Calculations on Ga2AsN (Cm, No. 8) with HSE06+D4 yield a calculated energy band gap of 1.3 eV.